Within DFT-r2SCAN, La3Pd3Ga8 (Immm) is found to have an elastic constant (C44) of 46.1 GPa, an elastic constant (C55) of 47.8 GPa and an elastic constant (C66) of 62.9 GPa.
Within DFT-r2SCAN, Zr3NiRhCuAl3 (P-6) is found to have an elastic constant (C11) of 233 GPa, an elastic constant (C12) of 75.8 GPa, an elastic constant (C13) of 126 GPa, an elastic constant (C33) of 184 GPa and an elastic constant (C44) of 99.1 GPa.
Within DFT-r2SCAN, BaCuMgF7 (P2_1/c) is found to have an elastic constant (C46) of -8.0 GPa.
Within DFT-r2SCAN, HfZrNiSi2 (C2/m) is found to have an elastic constant (C46) of 13.8 GPa.
Within DFT-r2SCAN, CaPd4Bi2 (P4_2/mnm) is found to have an elastic constant (C11) of 101 GPa, an elastic constant (C12) of 84.9 GPa, an elastic constant (C13) of 88.5 GPa, an elastic constant (C33) of 156 GPa, an elastic constant (C44) of 31.8 GPa and an elastic constant (C66) of 37.8 GPa.
Within DFT-r2SCAN, Sr3Mg3Zn8 (Immm) is found to have an elastic constant (C44) of 27.0 GPa, an elastic constant (C55) of 16.7 GPa and an elastic constant (C66) of 34.8 GPa.
Within DFT-r2SCAN, Nd3Mn4Sn4 (Immm) is found to have an elastic constant (C44) of 35.8 GPa, an elastic constant (C55) of 47.8 GPa and an elastic constant (C66) of 62.3 GPa.
Within DFT-r2SCAN, SrNdCuS3 (Pnma) is found to have an elastic constant (C44) of 37.5 GPa, an elastic constant (C55) of 26.9 GPa and an elastic constant (C66) of 34.1 GPa.
Within r2SCAN+rVV10, Sr2PtZn (R3m) is found to have an elastic constant (C11) of 68.1 GPa, an elastic constant (C12) of 36.7 GPa, an elastic constant (C13) of 12.6 GPa, an elastic constant (C33) of 32.3 GPa, an elastic constant (C44) of 6.3 GPa and an elastic constant (C14) of 2.4 GPa.
Within r2SCAN+rVV10, BaAsN (P-6m2) is found to have an elastic constant (C11) of 60.5 GPa, an elastic constant (C12) of 44.5 GPa, an elastic constant (C13) of 10.2 GPa, an elastic constant (C33) of 121 GPa and an elastic constant (C44) of 13.9 GPa.
alpha′-gallium sesquisulfide (Cc) was studied in DFT-r2SCAN, where its elastic constant (C44) equals 27.3 GPa, its elastic constant (C55) equals 26.4 GPa, its elastic constant (C66) equals 23.5 GPa, its elastic constant (C15) equals -4.5 GPa, its elastic constant (C25) equals -0.4 GPa and its elastic constant (C35) equals -6.5 GPa.
Sr3YIr8 (R3m) was studied in DFT-r2SCAN, where its elastic constant (C11) equals 249 GPa, its elastic constant (C12) equals 133 GPa, its elastic constant (C13) equals 130 GPa, its elastic constant (C33) equals 259 GPa, its elastic constant (C44) equals 56.5 GPa and its elastic constant (C14) equals -6.5 GPa.